compound & space group & case & functional & calculated Eg [eV] & experiment \\
\hline
Mg3GeO4 & Cm & - & rev-vdW-DF2 & 2.09 & - \\
CdZnS2 & R3m & biaxial ε∥ = -0.5%, (10-10) plane & DFT-PBEsol & 1.27 & - \\
Ta2O5 & Cmmm & +2.4% equibiaxial strain in (010), other strain components zero & PBE0@PBE & 4.45 & unstrained Ta2O5 (phase not stated): band gap 3.85 eV (crystalline) \\
KScBiTaO6 & P4mm & - & DFT-PBE & 1.66 & - \\